Simulation summary

compound & space group & system & method & remark & result \\
\hline
CuAu-type NaBi & - & - & PBEsol & doubtful: the k-mesh, or the interpolation on it, may be too coarse & mean density of states in a window of roughly ±0.2 eV centred on E_F 0.386 states/eV per atom \\
L12 TiPd3 & Pm-3m & - & LDA & doubtful & mean density of states in a window of roughly ±0.2 eV centred on E_F 0.319 states/eV per atom \\
WHfC2 (tungsten hafnium carbide) & P-6m2 & - & r2SCAN & - & mean density of states in a window of roughly ±0.2 eV centred on E_F 0.532 states/eV per atom; ⟨v_F⟩ 3.381 10⁵ m/s; polarization-averaged intraband plasma energy 4.073 eV; bare in-plane plasma frequency ω_p,ab 4.522 eV; unscreened plasma frequency along c 2.978 eV; mean ρ_0 × λ over crystal directions 12.27 10⁻¹⁶ Ω m² \\
Ti2AlN MAX phase & - & -0.5% (0001) biaxial strain & PBE & - & mean density of states in a window of roughly ±0.2 eV centred on E_F 0.473 states/eV per atom; ΔE vs. the undeformed cell 0.775 meV atom⁻¹; mean in-plane stress σ_∥ (positive = tensile) -1.664 GPa \\